formula & symmetry & system & functional & remark & result \\
\hline
orthorhombic AuPd$_9$In$_2$ & Cmmm & pressurized to 6 GPa & r2SCAN & - & cell volume per atom 15 Å³ per atom \\
monoclinic Nb$_3$CN$_2$ & C2/m & - & PET-MAD-S 1.6 (machine-learned potential) & - & cell volume per atom 11 Å³ per atom \\
orthorhombic GaAl$_2$As$_3$ & Imm2 & pressurized to 4.5 GPa & GLLB-SC & doubtful & CBM effective mass 0.32 m₀ \\
trigonal MgZnO$_2$ & P3m1 & -2% biaxial strain parallel to (10-10) & rigid-ion Morse (force field) & - & cell volume per atom 9 Å³ per atom \\